With optB88-vdW//rev-vdW-DF2, we obtain for Al(EtCp)Cl2 adsorbed on Al-terminated NiAl(100) (remark: the same calculation in rev-vdW-DF2 missed its lab check; an adsorbate's ring lies on the surface, and has nearly left its metal) an energy of adsorption (negative = exothermic) of -3.40 eV and a formation energy taking Al(s), CH<sub>4</sub>(g), HCl(g) and H<sub>2</sub>(g) as the reference states of 1.09 eV.
Calculations on Si2H6 adsorbed on Si-terminated tetragonal WSi2(112) precovered with 12.9 O per nm² (1.24 nm² cell) with RPBE//rev-vdW-DF2 (remark: the same calculation in rev-vdW-DF2 missed its lab check on clean surfaces; the surface itself rearranges; may include a further rebuilding of the surface) yield an energy of adsorption (negative = exothermic) of 0.26 eV.